Q: What does rev-vdW-DF2//r2SCAN+rVV10 give for tetrakis(dimethylamido)hafnium adsorbed on a full inhibitor layer of trimethoxy(phenyl)silane (bound by SiPh(OMe)3 + H* → SiC8H11O2* + CH4O; 2.1 per nm²), less one molecule per cell, on amorphous SiO2 with 4.1 OH per nm² (1.45 nm² cell) (remark: not checked against measurements; one patch of a glass that a learned potential made; the reference layer relaxed to a lower form; the slab has a lower form)?
A: The adsorption energy for molecular (undissociated) adsorption, negative if favorable is -0.92 eV.